DFT results

## HfSc4Zn5 (space group P4/mmm, No. 123)
r2SCAN meta-GGA results
absorption cross section per unit volume of a small sphere in water from 400 to 700 nm: 16 μm²/μm³
absorption cross section per unit volume of a small sphere in water from 700 to 1350 nm: 5.4 μm²/μm³